Computed values

Within r2SCAN+rVV10 shifted to the HSE06 gap, Cs2NaNpCl6 (I4/m) is found to have a photon energy at which the direct absorption coefficient reaches 1 μm⁻¹ of 4.83 eV, a calculated optical absorption onset relative to Eg of 1.08 eV, a photon energy at which the direct absorption coefficient reaches 10 μm⁻¹ of 5.01 eV, a coefficient of direct absorption for 589 nm light of 0.00 per μm and a theoretical maximum power conversion efficiency of a 0.5 μm thick solar cell from direct absorption of 0.1 %.
Within r2SCAN shifted to the HSE06 gap, PbPu(AsO4)2 (C2/m) is found to have a photon energy at which the direct absorption coefficient reaches 1 μm⁻¹ of 3.55 eV, a calculated optical absorption onset relative to Eg of 0.48 eV, a photon energy at which the direct absorption coefficient reaches 10 μm⁻¹ of 4.75 eV, a coefficient of direct absorption for 589 nm light of 0.00 per μm and a theoretical maximum power conversion efficiency of a 0.5 μm thick solar cell from direct absorption of 1.4 %.
Within r2SCAN shifted to the HSE06 gap, CsNaPtH6 (P312) is found to have a photon energy at which the direct absorption coefficient reaches 1 μm⁻¹ of 5.38 eV, a calculated optical absorption onset relative to Eg of 0.31 eV, a photon energy at which the direct absorption coefficient reaches 10 μm⁻¹ of 5.48 eV, a coefficient of direct absorption for 589 nm light of 0.00 per μm and a theoretical maximum power conversion efficiency of a 0.5 μm thick solar cell from direct absorption of 0.0 %.
Within r2SCAN shifted to the HSE06 gap, RbNTeO3F4 (P-1) is found to have a photon energy at which the direct absorption coefficient reaches 1 μm⁻¹ of 5.51 eV, a calculated optical absorption onset relative to Eg of 0.09 eV, a photon energy at which the direct absorption coefficient reaches 10 μm⁻¹ of 6.27 eV, a coefficient of direct absorption for 589 nm light of 0.00 per μm and a theoretical maximum power conversion efficiency of a 0.5 μm thick solar cell from direct absorption of 0.0 %.
Within r2SCAN+U shifted to the HSE06 gap, LiFe(CO3)(SO4) (P2_1) is found to have a photon energy at which the direct absorption coefficient reaches 1 μm⁻¹ of 3.71 eV, a calculated optical absorption onset relative to Eg of 0.39 eV, a photon energy at which the direct absorption coefficient reaches 10 μm⁻¹ of 4.50 eV, a coefficient of direct absorption for 589 nm light of 0.00 per μm and a theoretical maximum power conversion efficiency of a 0.5 μm thick solar cell from direct absorption of 1.0 %.
Within r2SCAN shifted to the HSE06 gap, YTiNbO6 (P2_1/c) is found to have a photon energy at which the direct absorption coefficient reaches 1 μm⁻¹ of 5.16 eV, a calculated optical absorption onset relative to Eg of 0.21 eV, a photon energy at which the direct absorption coefficient reaches 10 μm⁻¹ of 5.35 eV, a coefficient of direct absorption for 589 nm light of 0.00 per μm and a theoretical maximum power conversion efficiency of a 0.5 μm thick solar cell from direct absorption of 0.0 %.
Na2Mn(PO4)F (P2_1/c) was studied in r2SCAN+U shifted to the HSE06 gap, where its photon energy at which the direct absorption coefficient reaches 1 μm⁻¹ equals 6.08 eV, its calculated optical absorption onset relative to Eg equals 1.04 eV, its photon energy at which the direct absorption coefficient reaches 10 μm⁻¹ equals 7.59 eV, its coefficient of direct absorption for 589 nm light equals 0.00 per μm and its theoretical maximum power conversion efficiency of a 0.5 μm thick solar cell from direct absorption equals 0.0 %.
Bi(SO3)F (P21/m) was studied in r2SCAN shifted to the HSE06 gap with spin–orbit coupling, where its photon energy at which the direct absorption coefficient reaches 1 μm⁻¹ equals 3.62 eV, its calculated optical absorption onset relative to Eg equals 0.05 eV, its photon energy at which the direct absorption coefficient reaches 10 μm⁻¹ equals 4.72 eV, its coefficient of direct absorption for 589 nm light equals 0.00 per μm and its theoretical maximum power conversion efficiency of a 0.5 μm thick solar cell from direct absorption equals 0.8 %.
RbAlThS4 (P2_1/m) was studied in r2SCAN+rVV10 shifted to the HSE06 gap, where its photon energy at which the direct absorption coefficient reaches 1 μm⁻¹ equals 3.57 eV, its calculated optical absorption onset relative to Eg equals 0.46 eV, its photon energy at which the direct absorption coefficient reaches 10 μm⁻¹ equals 4.00 eV, its coefficient of direct absorption for 589 nm light equals 0.00 per μm and its theoretical maximum power conversion efficiency of a 0.5 μm thick solar cell from direct absorption equals 0.9 %.
Within r2SCAN+rVV10 shifted to the HSE06 gap, FrNa2BS3 (Pmmn) is found to have a photon energy at which the direct absorption coefficient reaches 1 μm⁻¹ of 4.27 eV, a calculated optical absorption onset relative to Eg of 0.82 eV, a photon energy at which the direct absorption coefficient reaches 10 μm⁻¹ of 4.51 eV, a coefficient of direct absorption for 589 nm light of 0.00 per μm and a theoretical maximum power conversion efficiency of a 0.5 μm thick solar cell from direct absorption of 0.2 %.
SrZn(AsO4)(OH) (P2_12_12_1) was studied in r2SCAN shifted to the HSE06 gap, where its photon energy at which the direct absorption coefficient reaches 1 μm⁻¹ equals 5.80 eV, its calculated optical absorption onset relative to Eg equals 0.93 eV, its photon energy at which the direct absorption coefficient reaches 10 μm⁻¹ equals 6.43 eV, its coefficient of direct absorption for 589 nm light equals 0.00 per μm and its theoretical maximum power conversion efficiency of a 0.5 μm thick solar cell from direct absorption equals 0.0 %.
LYB (P2_1/c) was studied in r2SCAN shifted to the HSE06 gap, where its photon energy at which the direct absorption coefficient reaches 1 μm⁻¹ equals 7.33 eV, its calculated optical absorption onset relative to Eg equals 0.74 eV, its photon energy at which the direct absorption coefficient reaches 10 μm⁻¹ equals 8.09 eV, its coefficient of direct absorption for 589 nm light equals 0.00 per μm and its theoretical maximum power conversion efficiency of a 0.5 μm thick solar cell from direct absorption equals 0.0 %.
Within r2SCAN+U shifted to the HSE06 gap, RbSn2MoF8 (P-1) is found to have a photon energy at which the direct absorption coefficient reaches 1 μm⁻¹ of 4.20 eV, a calculated optical absorption onset relative to Eg of 0.49 eV, a photon energy at which the direct absorption coefficient reaches 10 μm⁻¹ of 4.87 eV, a coefficient of direct absorption for 589 nm light of 0.00 per μm and a theoretical maximum power conversion efficiency of a 0.5 μm thick solar cell from direct absorption of 0.0 %.
gadolinium borate (C2/c) was studied in r2SCAN shifted to the HSE06 gap, where its photon energy at which the direct absorption coefficient reaches 1 μm⁻¹ equals 7.06 eV, its calculated optical absorption onset relative to Eg equals 0.07 eV, its photon energy at which the direct absorption coefficient reaches 10 μm⁻¹ equals 7.42 eV, its coefficient of direct absorption for 589 nm light equals 0.00 per μm and its theoretical maximum power conversion efficiency of a 0.5 μm thick solar cell from direct absorption equals 0.0 %.
Within r2SCAN+rVV10 shifted to the HSE06 gap, Na(H3PO4)(HSO4) (P2_1) is found to have a photon energy at which the direct absorption coefficient reaches 1 μm⁻¹ of 9.03 eV, a calculated optical absorption onset relative to Eg of 1.18 eV, a photon energy at which the direct absorption coefficient reaches 10 μm⁻¹ of 9.79 eV, a coefficient of direct absorption for 589 nm light of 0.00 per μm and a theoretical maximum power conversion efficiency of a 0.5 μm thick solar cell from direct absorption of 0.0 %.
aluminum phosphite (P6_3/m) was studied in r2SCAN shifted to the HSE06 gap, where its photon energy at which the direct absorption coefficient reaches 1 μm⁻¹ equals 8.56 eV, its calculated optical absorption onset relative to Eg equals 0.23 eV, its photon energy at which the direct absorption coefficient reaches 10 μm⁻¹ equals 8.74 eV, its coefficient of direct absorption for 589 nm light equals 0.00 per μm and its theoretical maximum power conversion efficiency of a 0.5 μm thick solar cell from direct absorption equals 0.0 %.
C4H18B12 (C2/c) was studied in r2SCAN+rVV10 shifted to the HSE06 gap, where its photon energy at which the direct absorption coefficient reaches 1 μm⁻¹ equals 5.12 eV, its calculated optical absorption onset relative to Eg equals 0.07 eV, its photon energy at which the direct absorption coefficient reaches 10 μm⁻¹ equals 5.14 eV, its coefficient of direct absorption for 589 nm light equals 0.00 per μm and its theoretical maximum power conversion efficiency of a 0.5 μm thick solar cell from direct absorption equals 0.0 %.
KBa3TaO6 (R-3c) was studied in r2SCAN shifted to the HSE06 gap, where its photon energy at which the direct absorption coefficient reaches 1 μm⁻¹ equals 5.15 eV, its calculated optical absorption onset relative to Eg equals 0.12 eV, its photon energy at which the direct absorption coefficient reaches 10 μm⁻¹ equals 5.42 eV, its coefficient of direct absorption for 589 nm light equals 0.00 per μm and its theoretical maximum power conversion efficiency of a 0.5 μm thick solar cell from direct absorption equals 0.0 %.
Within r2SCAN shifted to the HSE06 gap, tellurium trioxide (Pnna) is found to have a photon energy at which the direct absorption coefficient reaches 1 μm⁻¹ of 3.94 eV, a calculated optical absorption onset relative to Eg of 0.64 eV, a photon energy at which the direct absorption coefficient reaches 10 μm⁻¹ of 4.65 eV, a coefficient of direct absorption for 589 nm light of 0.00 per μm and a theoretical maximum power conversion efficiency of a 0.5 μm thick solar cell from direct absorption of 0.1 %.
Within r2SCAN shifted to the HSE06 gap, Ce2P3N7 (C2/c) is found to have a photon energy at which the direct absorption coefficient reaches 1 μm⁻¹ of 3.20 eV, a calculated optical absorption onset relative to Eg of 0.08 eV, a photon energy at which the direct absorption coefficient reaches 10 μm⁻¹ of 3.34 eV, a coefficient of direct absorption for 589 nm light of 0.00 per μm and a theoretical maximum power conversion efficiency of a 0.5 μm thick solar cell from direct absorption of 2.7 %.
Within r2SCAN shifted to the HSE06 gap, Bi(SeO3)Cl (Pnma) is found to have a photon energy at which the direct absorption coefficient reaches 1 μm⁻¹ of 5.13 eV, a calculated optical absorption onset relative to Eg of 0.17 eV, a photon energy at which the direct absorption coefficient reaches 10 μm⁻¹ of 5.20 eV, a coefficient of direct absorption for 589 nm light of 0.00 per μm and a theoretical maximum power conversion efficiency of a 0.5 μm thick solar cell from direct absorption of 0.0 %.
C8H9NO6 (Pc) was studied in r2SCAN+rVV10 shifted to the HSE06 gap, where its photon energy at which the direct absorption coefficient reaches 1 μm⁻¹ equals 4.06 eV, its calculated optical absorption onset relative to Eg equals 0.00 eV, its photon energy at which the direct absorption coefficient reaches 10 μm⁻¹ equals 4.12 eV, its coefficient of direct absorption for 589 nm light equals 0.00 per μm and its theoretical maximum power conversion efficiency of a 0.5 μm thick solar cell from direct absorption equals 0.0 %.
Within r2SCAN+rVV10 shifted to the HSE06 gap, Y2TeS2 (Immm) is found to have a photon energy at which the direct absorption coefficient reaches 1 μm⁻¹ of 2.84 eV, a calculated optical absorption onset relative to Eg of 0.27 eV, a photon energy at which the direct absorption coefficient reaches 10 μm⁻¹ of 2.96 eV, a coefficient of direct absorption for 589 nm light of 0.00 per μm and a theoretical maximum power conversion efficiency of a 0.5 μm thick solar cell from direct absorption of 5.7 %.
Ce3CmZr4O14 (R-3m) was studied in r2SCAN+U shifted to the HSE06 gap, where its photon energy at which the direct absorption coefficient reaches 1 μm⁻¹ equals 3.43 eV, its calculated optical absorption onset relative to Eg equals 0.35 eV, its photon energy at which the direct absorption coefficient reaches 10 μm⁻¹ equals 6.49 eV, its coefficient of direct absorption for 589 nm light equals 0.00 per μm and its theoretical maximum power conversion efficiency of a 0.5 μm thick solar cell from direct absorption equals 1.5 %.
Within r2SCAN+rVV10 shifted to the HSE06 gap, CsBa2YBr8 (P2/m) is found to have a photon energy at which the direct absorption coefficient reaches 1 μm⁻¹ of 5.27 eV, a calculated optical absorption onset relative to Eg of 0.44 eV, a photon energy at which the direct absorption coefficient reaches 10 μm⁻¹ of 5.52 eV, a coefficient of direct absorption for 589 nm light of 0.00 per μm and a theoretical maximum power conversion efficiency of a 0.5 μm thick solar cell from direct absorption of 0.0 %.
Within r2SCAN shifted to the HSE06 gap, Sm3NiAlS7 (P6_3) (remark: 4f levels left out) is found to have a photon energy at which the direct absorption coefficient reaches 1 μm⁻¹ of 3.01 eV, a calculated optical absorption onset relative to Eg of 0.10 eV, a photon energy at which the direct absorption coefficient reaches 10 μm⁻¹ of 3.11 eV, a coefficient of direct absorption for 589 nm light of 0.00 per μm and a theoretical maximum power conversion efficiency of a 0.5 μm thick solar cell from direct absorption of 4.2 %.
Within r2SCAN+rVV10 shifted to the HSE06 gap, Na2O2·8H2O (C2/c) is found to have a photon energy at which the direct absorption coefficient reaches 1 μm⁻¹ of 5.75 eV, a calculated optical absorption onset relative to Eg of 0.14 eV, a photon energy at which the direct absorption coefficient reaches 10 μm⁻¹ of 7.93 eV, a coefficient of direct absorption for 589 nm light of 0.00 per μm and a theoretical maximum power conversion efficiency of a 0.5 μm thick solar cell from direct absorption of 0.0 %.
Within r2SCAN+rVV10 shifted to the HSE06 gap, C6H6S5 (P2_1/c) is found to have a photon energy at which the direct absorption coefficient reaches 1 μm⁻¹ of 2.91 eV, a calculated optical absorption onset relative to Eg of 0.07 eV, a photon energy at which the direct absorption coefficient reaches 10 μm⁻¹ of 2.99 eV, a coefficient of direct absorption for 589 nm light of 0.00 per μm and a theoretical maximum power conversion efficiency of a 0.5 μm thick solar cell from direct absorption of 5.5 %.
Within r2SCAN shifted to the HSE06 gap, Zn2AlAsO6 (C2/c) is found to have a photon energy at which the direct absorption coefficient reaches 1 μm⁻¹ of 4.43 eV, a calculated optical absorption onset relative to Eg of 0.12 eV, a photon energy at which the direct absorption coefficient reaches 10 μm⁻¹ of 5.19 eV, a coefficient of direct absorption for 589 nm light of 0.00 per μm and a theoretical maximum power conversion efficiency of a 0.5 μm thick solar cell from direct absorption of 0.0 %.
Within r2SCAN shifted to the HSE06 gap with spin–orbit coupling, CdIBr (P3m1) is found to have a photon energy at which the direct absorption coefficient reaches 1 μm⁻¹ of 3.28 eV, a calculated optical absorption onset relative to Eg of 0.43 eV, a photon energy at which the direct absorption coefficient reaches 10 μm⁻¹ of 3.94 eV, a coefficient of direct absorption for 589 nm light of 0.00 per μm and a theoretical maximum power conversion efficiency of a 0.5 μm thick solar cell from direct absorption of 3.2 %.
Within r2SCAN+U shifted to the HSE06 gap, Bi25FeO39 (P1) is found to have a photon energy at which the direct absorption coefficient reaches 1 μm⁻¹ of 3.74 eV, a calculated optical absorption onset relative to Eg of 0.42 eV, a photon energy at which the direct absorption coefficient reaches 10 μm⁻¹ of 4.02 eV, a coefficient of direct absorption for 589 nm light of 0.00 per μm and a theoretical maximum power conversion efficiency of a 0.5 μm thick solar cell from direct absorption of 0.5 %.
Within r2SCAN shifted to the HSE06 gap, RhSi2O(PO4)3 (P321) is found to have a photon energy at which the direct absorption coefficient reaches 1 μm⁻¹ of 4.64 eV, a calculated optical absorption onset relative to Eg of 0.26 eV, a photon energy at which the direct absorption coefficient reaches 10 μm⁻¹ of 6.46 eV, a coefficient of direct absorption for 589 nm light of 0.00 per μm and a theoretical maximum power conversion efficiency of a 0.5 μm thick solar cell from direct absorption of 0.0 %.